First-principles data

When MgCu5 (space group P6/mmm) is calculated with r²SCAN, the density of electronic states g(E) within roughly 0.4 eV on either side of the Fermi level is 0.318 states/eV per atom.

When a substitutional calcium impurity at the hafnium site (Ca_Hf) in orthorhombic perovskite SrHfO3 (space group Pnma) (substitution level 1/8) is calculated with r²SCAN (remark: doubtful), the ΔE_sub is 8.28 eV.

When Ca2LaYIr2Zn2 (space group C2) is calculated with HSE, the density of electronic states g(E) within roughly 0.4 eV on either side of the Fermi level is 0.514 states/eV per atom and the CaLaIrZn–CaYIrZn mixing energy (Amm2 endmembers as reference) is 0.233 meV/atom.

We ran GGA-PBEsol on neutral boron in an interstitial position (B_i) in Ti5Mo3 (space group Pmm2) (32-atom simulation cell) and found that its density of electronic states g(E) within roughly 0.4 eV on either side of the Fermi level is 1.299 states/eV per atom.

When a substitutional thallium impurity at the tin site (Tl_Sn) (3-fold site) in Sn3O4 (space group P21/c) (substitution level 1/12) is calculated with r²SCAN (remark: doubtful: it includes the strain energy of another functional's geometry), the ΔE_sub is 2.00 eV.

When CaRu4Sn6 (space group I-42m) is calculated with GGA-PBEsol, the density of electronic states g(E) within roughly 0.4 eV on either side of the Fermi level is 0.702 states/eV per atom, the shear modulus (VRH average) is 55.67 GPa, the VRH-averaged elastic modulus E is 145.1 GPa, the elastic stiffness c11 is 192.0 GPa, the elastic stiffness c12 is 83.65 GPa and the elastic stiffness c13 is 90.15 GPa.

When Al3B2As5 (space group I-4m2) is calculated with GGA-PBEsol, the V/N is 18.8 Å3/atom.

When In3Ga3Se5Te (space group P3m1) is calculated with DD-RSH-CAM, the calculated widest band gap in the vicinity of the Fermi level is 1.263 eV and the calculated energy gap between occupied and unoccupied states is 1.263 eV.

When a (100)-oriented surface of Ga5NAs4 (space group Imm2) (3.8-Å-thick slab) is calculated with DFT-LDA (remark: doubtful: it includes the strain energy of another functional's geometry), the γ_surf is 0.67 J/m².

We ran BLYP on Ru2IrCuAl2 (space group P4/mmm) and found that its density of electronic states g(E) within roughly 0.4 eV on either side of the Fermi level is 0.900 states/eV per atom.

We ran HSE on YbBr2 (space group Pbca) (remark: doubtful: two programs disagree under PBEsol) and found that its calculated widest band gap in the vicinity of the Fermi level is 3.142 eV and its calculated energy gap between occupied and unoccupied states is 3.142 eV.

We ran r2SCAN+D3(BJ) on CdSiP2 chalcopyrite and found that its V/N is 20.9 Å3/atom.

We ran GGA-PBEsol on a (100)-oriented surface of Pt3In (space group I4/mmm) (4.1-Å-thick slab) and found that its calculated band gap Eg is 0.00 eV. In experiments on bulk Pt3In (Cu3Au type, Pm-3m), the band gap is 0 eV (a metal, no gap).

When Fe5Ga (space group C2/m) is calculated with r²SCAN, the shortest interatomic distance d_min is 2.433 angstrom.

We ran PBEsol+DMFT on a (010)-oriented surface of Mg2FeGa3 (space group Cmcm) (8.5-Å-thick slab) and found that its max. long-lived d moment (PM state) is 2.043 μB and its max. instantaneous d moment is 2.391 μB.

We ran r2SCAN+SOC on La2Au (space group Pnma) and found that its density of electronic states g(E) within roughly 0.4 eV on either side of the Fermi level is 0.883 states/eV per atom.

We ran HSE on Hf substituting for Nb (site 2 of 4) in Nb4MoCN4 (space group P3m1) (1 in 16) and found that its density of electronic states g(E) within roughly 0.4 eV on either side of the Fermi level is 0.169 states/eV per atom.

We ran MS-PBEl on a (001)-oriented surface of Ag4Cu (space group C2/c) (9.2-Å-thick slab) and found that its density of electronic states g(E) within roughly 0.2 eV on either side of the Fermi level is 0.309 states/eV per atom.

We ran WC on a 2D slab of HfSnS4 (space group C2/c) (1L nanosheet) and found that its ionization potential (IP) is 6.69 eV.

We ran r²SCAN on Sc4P3N (space group Pm-3m) and found that its calculated band gap Eg is 0.00 eV.

We ran HISS on a neutral vanadium-on-tantalum antisite defect (site 3 of 5) in Ta5VC3 (space group P3m1) (36-atom simulation cell) and found that its density of electronic states g(E) within roughly 0.4 eV on either side of the Fermi level is 0.255 states/eV per atom.

When a neutral S interstitial in CuHgSI (space group Pna21) (32-atom cell, from the pure elements) is calculated with r2SCAN+D4 (remark: doubtful: it includes the strain energy of another functional's geometry), the formation energy is 0.96 eV.

When the (001) surface of Au8Sn (space group I4/mmm) (4.1 Å film) is calculated with DFT-LDA (remark: doubtful), the vacuum work function is 5.14 eV.

When Mn3Pt2Ni5 (space group Pmmm) is calculated with DFT-LDA, the total magnetic moment per atom is 1.28 Bohr magnetons per atom.